Q: What does r2SCAN shifted to the HSE06 gap give for Eu2Ta2O7Cl2 [C2/m]?
A: The refractive index approximately perpendicular to (001) at a wavelength of 589 nm is 2.14, the index of refraction at 4° to the a-axis for a wavelength of 589 nm is 2.20 and the refractive index along the b axis at 589 nm is 2.29.

Task: estimate the r2SCAN+U+rVV10 shifted to the HSE06 gap result for K₃NaFeCl₆ [C2/c, no. 15].
Answer: refractive index n at 19° from [010] (λ = 589 nm) 1.67, principal refractive index at 589 nm (axis inclined 21° to c) 1.67 and refractive index at 589 nm nearly normal to the bc plane 1.68